Calculated properties

Calculations on a C atom (in C9H24HfN3; bonded to 3 H and N; one of 3 alike) of the adsorbed product of the step Si-H* + Hf(NEtMe)4 → Si-Hf(NEtMe)3* + HNEtMe on Si0.5Ge0.5(100)-2×1 with 1 ML of H (one on every dimer atom) (surface coverage 0.82 nm⁻²) with r2SCAN ΔSCF on r2SCAN+rVV10 geometries (remark: its lab check passed, but had no case like this; one random arrangement of the alloy; the product may have lower forms) yield an E_B(C 1s) (adsorbate-free surface E_vac = 0, calibrated to one experimental line) of 290.29 eV. Calculations on an ordered monolayer of the aminosilane C14H16F17NSi (O-H* + R-SiMe2(NMe2) → O-SiMe2R* + HNMe2, R = 1H,1H,2H,2H-perfluorodecyl) on (0001)-oriented alpha-quartz SiO2 substrate with 9.7 geminal surface hydroxyls per nm² (coverage 1.95 molecules nm⁻², 2 per surface cell) with rev-vdW-DF2 yield a total number of gauche linkages in the tails of 0 per cell, an average number of bonds to the surface of 1 per molecule and a mean Si_ads–O_surf bond length of 1.70 Å.